Computed values

InSnVF6 (P1, #1) by r2SCAN+U+rVV10 → m*h (14° off [01−1]) 2.3 mₑ, m*h (20° off [011]) 6.1 mₑ, hole eff. mass (21° from a) 11 mₑ
TbErCl6 (C2, #5) by r2SCAN+rVV10 → effective hole mass along a direction tilted 2° from the normal to the a–b plane 0.89 mₑ, hole eff. mass (2° from a) 4.5 mₑ, hole mass along the b-axis 5.2 mₑ